Calculated properties

1. Sn3Li8Na4Sb [P6_3mc]: r²SCAN, for the best-conducting or the mean polarisation (remark: above a zero of ε1 at 1.02 eV that is too damped to count) lowest plasmon energy for the most conductive or the average polarisation 11.10 eV
2. K3Ba2Bi5O15 [R-3m]: r²SCAN+rVV10, for the best-conducting or the mean polarisation lowest plasmon energy for the most conductive or the average polarisation 1.57 eV
3. YSiS [P31m]: r²SCAN, for the best-conducting or the mean polarisation (remark: above a zero of ε1 at 1.25 eV that is too damped to count) lowest plasmon energy for the most conductive or the average polarisation 17.51 eV
4. LiHf4Te8 [C2/m]: r²SCAN+rVV10, for the best-conducting or the mean polarisation lowest plasmon energy for the most conductive or the average polarisation 0.72 eV
5. Ca2GeSi3 [Imm2]: r²SCAN, for the best-conducting or the mean polarisation (remark: above a zero of ε1 at 2.36 eV that is too damped to count) lowest plasmon energy for the most conductive or the average polarisation 14.90 eV
6. Ti4Ge2N7 [R3m]: r²SCAN, for the best-conducting or the mean polarisation (remark: above a zero of ε1 at 0.64 eV that is too damped to count) lowest plasmon energy for the most conductive or the average polarisation 13.43 eV
7. Ga2BiO4 [I4_1/amd]: r²SCAN, for the best-conducting or the mean polarisation lowest plasmon energy for the most conductive or the average polarisation 2.12 eV
8. Hg2Mg [P6_222]: r²SCAN, for the best-conducting or the mean polarisation lowest plasmon energy for the most conductive or the average polarisation 8.18 eV
9. Bi2SnNa3 [Cmcm]: r²SCAN+rVV10, for the best-conducting or the mean polarisation lowest plasmon energy for the most conductive or the average polarisation 3.58 eV
10. Sc7Nd6CaTe14 [R-3], wavelength: 633, thickness: 10: r²SCAN, for the best-conducting or the mean polarisation (remark: above a zero of ε1 at 2.01 eV that is too damped to count) lowest plasmon energy for the most conductive or the average polarisation 15.74 eV
11. HfSc2N3 [Immm]: r²SCAN, for the best-conducting or the mean polarisation lowest plasmon energy for the most conductive or the average polarisation 2.11 eV
12. Sc4ON3 [Pm-3m]: r²SCAN, for the best-conducting or the mean polarisation lowest plasmon energy for the most conductive or the average polarisation 1.83 eV
13. IrYO5 [C2/c]: r²SCAN, for the best-conducting or the mean polarisation (remark: above a zero of ε1 at 0.68 eV that is too damped to count) lowest plasmon energy for the most conductive or the average polarisation 8.75 eV
14. Cu3GaS4 [P-43m]: r²SCAN, for the best-conducting or the mean polarisation lowest plasmon energy for the most conductive or the average polarisation 1.94 eV
15. Cu3Au-type Ir3Zr: r²SCAN, for the best-conducting or the mean polarisation (remark: above a zero of ε1 at 1.02 eV that is too damped to count) lowest plasmon energy for the most conductive or the average polarisation 13.56 eV
16. BaC6F [P6_3/mmc]: r²SCAN, for the best-conducting or the mean polarisation lowest plasmon energy for the most conductive or the average polarisation 2.77 eV